DFT results

crystal	symmetry	system	theory	remark	result	experiment
AuCuSn2	Pnnm	under biaxial strain of +3% in the (100) plane	LDA	-	density of states within about 0.2 eV of the Fermi energy 0.361 states/eV per atom	-
alpha-iron disilicide	-	under uniaxial strain of +1.5% in the [100] direction	PET-OMat-S (machine-learned potential)	-	E_strain 2.292 meV atom⁻¹; uniaxial stress (tension positive) 3.870 GPa	-
TiTa2W2C5	Imm2	-	r2SCAN	-	density 13.06 g/cm3; average nearest-neighbor distance 2.186 Å; lattice parameter a 3.109 Å; unit cell dimension b 4.392 Å; unit cell dimension c 15.59 Å; avg. NN distance at the Ti site (6 neighbors) 2.191 Å	-
elemental iron (Fe)	Fm-3m	-	LDA	-	density of states within about 0.2 eV of the Fermi energy 1.573 states/eV per atom; mean Fermi velocity ⟨vF⟩ 3.876 10⁵ m/s; G_Hill 198.2 GPa; E_Hill 498.7 GPa; elastic modulus C11 504.6 GPa; elastic modulus C12 262.9 GPa	Fe (Im-3m): Young's modulus = 197 GPa (298 K); Fe (bcc, Im-3m): shear modulus = 81.6 GPa
BaPbZr2O6	P4/mmm	uniaxial strain ∥ [001]: +1.6%, transverse dimensions constant	RPBE	-	calculated lowest direct bandgap 3.454 eV	-
Si5C3Ge2	I-4m2	under biaxial strain of +1.5% in the (001) plane	SevenNet-0 (machine-learned potential)	doubtful: it relaxed to a cell whose proportions differ from the given one's by over 8%	E_strain 3.194 meV atom⁻¹; mean in-plane stress σ∥ (positive = tensile) 2.412 GPa	-
LaAl2Pb2	P-3m1	-	SevenNet-l3i5 (machine-learned potential)	-	lowest optical phonon frequency at Γ (imaginary shown as negative) 44.63 cm^-1	-
ordered SnS0.75Se1.25	Cm	under biaxial strain of +1% in the (100) plane	PBE+D3(BJ)	-	first-shell Sn bond distance (max.) 2.735 Å; strain perpendicular to the (100) plane -1.103 %	-
chalcopyrite lithium gallium ditelluride	-	-	HSE06@PBE	-	calculated band gap 2.5 eV	band gap = 2.31 eV (chalcopyrite)
Nb5MoC3B3	P3m1	under an applied pressure of 7.5 GPa	MS2	-	density of states within about 0.4 eV of the Fermi energy 0.413 states/eV per atom	-
TaVS5	Pmm2	sheared by +2.25% between the [100] and [010] axes	r2SCAN+D3(BJ)-ATM	-	density of states within about 0.2 eV of the Fermi energy 0.221 states/eV per atom	-
IrNi3Si8	R-3m	under biaxial strain of -2.4% in the (0001) plane	GFN1-xTB (tight binding)	doubtful: it relaxed to a cell whose proportions differ from the given one's by over 8%	V/N 17 Å³/atom	-